Q: What does r2SCAN meta-GGA give for BaPt2Zn5 (Immm)?
A: The field gradient Vzz (Pt) is 4.47 ×10²¹ V/m² and the field gradient's asymmetry (Pt) is 0.05.

Q: What does r2SCAN meta-GGA give for Ca3IrN3 (Cmcm)?
A: The field gradient Vzz (Ir) is 23.8 ×10²¹ V/m², the field gradient's asymmetry (Ir) is 0.09, the quadrupole coupling size (Ir) is 469 MHz and the highest NQR line (Ir) is 235 MHz.

Task: estimate the r2SCAN+rVV10 result for Na3OsBr8 (C222).
Answer: field gradient Vzz (Os) -1.84 ×10²¹ V/m², field gradient's asymmetry (Os) 0.66, quadrupole coupling size (Os) 38.2 MHz and highest NQR line (Os) 20.5 MHz

Q: What does r2SCAN+rVV10 give for TlHgAuTe2 (P2/c)?
A: The field gradient Vzz (Hg) is -15.2 ×10²¹ V/m², the field gradient's asymmetry (Hg) is 0.83, the quadrupole coupling size (Hg) is 143 MHz and the highest NQR line (Hg) is 79.0 MHz.

Task: estimate the r2SCAN+rVV10 result for PbHgGa2I8 (C2/m).
Answer: field gradient Vzz (Hg) 3.62 ×10²¹ V/m², field gradient's asymmetry (Hg) 0.24, quadrupole coupling size (Hg) 33.9 MHz and highest NQR line (Hg) 17.1 MHz

Task: estimate the r2SCAN meta-GGA result for Hf2PdAu6 (C2/m).
Answer: field gradient Vzz (Hf) -4.76 ×10²¹ V/m², field gradient's asymmetry (Hf) 0.62, quadrupole coupling size (Hf) 388 MHz and highest NQR line (Hf) 79.8 MHz

Task: estimate the r2SCAN meta-GGA result for TiTaPt2 (P4/mmm).
Answer: field gradient Vzz (Ta) 5.01 ×10²¹ V/m²

Task: estimate the r2SCAN meta-GGA result for Bi3OsO7 (P21).
Answer: field gradient Vzz (Os) -6.44 ×10²¹ V/m², field gradient's asymmetry (Os) 0.25, quadrupole coupling size (Os) 134 MHz and highest NQR line (Os) 67.6 MHz

Task: estimate the r2SCAN meta-GGA result for Mg3PtAl3Ge2 (P-62m).
Answer: field gradient Vzz (Pt) 10.5 ×10²¹ V/m² and field gradient's asymmetry (Pt) 0.00

Task: estimate the r2SCAN+rVV10 result for Ag2AuSnSe4 (I-42m).
Answer: field gradient Vzz (Au) 6.21 ×10²¹ V/m², field gradient's asymmetry (Au) 0.00, quadrupole coupling size (Au) 82.1 MHz and highest NQR line (Au) 41.1 MHz

Q: What does r2SCAN meta-GGA give for Fe3Rh3Ir2 (Pmmm)?
A: The field gradient Vzz (Ir) is 6.13 ×10²¹ V/m², the field gradient's asymmetry (Ir) is 0.88, the quadrupole coupling size (Ir) is 121 MHz and the highest NQR line (Ir) is 67.8 MHz.

Q: What does r2SCAN meta-GGA give for Ti2Pt3Cu3 (R32)?
A: The field gradient Vzz (Pt) is -21.8 ×10²¹ V/m² and the field gradient's asymmetry (Pt) is 0.40.

Q: What does r2SCAN meta-GGA give for HoPt2 (Fd-3m)?
A: The field gradient Vzz (Pt) is -24.8 ×10²¹ V/m² and the field gradient's asymmetry (Pt) is 0.00.

Q: What does r2SCAN meta-GGA give for Ti6Ir2N (C2/m)?
A: The field gradient Vzz (Ir) is 8.71 ×10²¹ V/m², the field gradient's asymmetry (Ir) is 0.67, the quadrupole coupling size (Ir) is 172 MHz and the highest NQR line (Ir) is 92.2 MHz.

Task: estimate the r2SCAN meta-GGA result for HgPu2O2 (I4/mmm).
Answer: field gradient Vzz (Hg) 40.4 ×10²¹ V/m², field gradient's asymmetry (Hg) 0.07, quadrupole coupling size (Hg) 378 MHz, highest NQR line (Hg) 189 MHz and field gradient's asymmetry (O) 0.15

Task: estimate the r2SCAN meta-GGA result for Y2Pt2Si3 (Cmcm).
Answer: field gradient Vzz (Pt) -13.8 ×10²¹ V/m² and field gradient's asymmetry (Pt) 0.12

Q: What does r2SCAN meta-GGA give for Co4Ir (Imma)?
A: The field gradient Vzz (Ir) is 5.01 ×10²¹ V/m², the field gradient's asymmetry (Ir) is 0.02, the quadrupole coupling size (Ir) is 98.8 MHz and the highest NQR line (Ir) is 49.4 MHz.

Q: What does r2SCAN meta-GGA give for Sr2Pt3Zn6 (P-62m)?
A: The field gradient Vzz (Pt) is -18.5 ×10²¹ V/m² and the field gradient's asymmetry (Pt) is 0.39.

Q: What does r2SCAN meta-GGA give for Y2RuIr (P4/mmm)?
A: The field gradient Vzz (Ir) is -7.00 ×10²¹ V/m², the field gradient's asymmetry (Ir) is 0.00, the quadrupole coupling size (Ir) is 138 MHz and the highest NQR line (Ir) is 69.0 MHz.

Q: What does r2SCAN meta-GGA give for Zr2Pt2Zn (P4/mbm)?
A: The field gradient Vzz (Pt) is 26.4 ×10²¹ V/m² and the field gradient's asymmetry (Pt) is 0.19.

Q: What does r2SCAN+rVV10 give for Ni3FeSe8 (C2/m)?
A: The field gradient Vzz (Fe) is -6.14 ×10²¹ V/m² and the field gradient's asymmetry (Fe) is 0.82.

Task: estimate the r2SCAN meta-GGA result for La2YIr9 (R-3m).
Answer: field gradient Vzz (La) -0.68 ×10²¹ V/m², quadrupole coupling size (La) 3.38 MHz and highest NQR line (La) 0.724 MHz

Task: estimate the r2SCAN meta-GGA result for Mn4Pd15Au (P4/mmm).
Answer: field gradient Vzz (Au) 1.70 ×10²¹ V/m², field gradient's asymmetry (Au) 0.00, quadrupole coupling size (Au) 22.5 MHz and highest NQR line (Au) 11.2 MHz

Q: What does r2SCAN meta-GGA give for Ti2PtCu (P21/m)?
A: The field gradient Vzz (Pt) is 13.0 ×10²¹ V/m² and the field gradient's asymmetry (Pt) is 0.09.